DFT results

Calculations on a free-standing (001) slab of polar orthorhombic (Pca21) Hf0.5Zr0.5O2 with 2 cation layers (polar axis c, Hf and Zr in alternate planes, with 2 × (O replaced by 2 F) on each face per 26 Å² cell, faces named by its polarization as cut) with r²SCAN+rVV10 (remark: not checked against measurements; the film left that phase as it relaxed, and what it became depends on the search) yield an excess stress per surface in the direction of the 5.04 Å cell edge (positive values tensile) of -0.37 N/m, an excess in-plane normal force per unit width per face perpendicular to the 5.04 Å cell edge (positive in tension) of -1.48 N/m and an absolute off-diagonal in-plane component of the excess stress tensor per face, with one axis along the 5.04 Å cell edge of 0.01 N/m.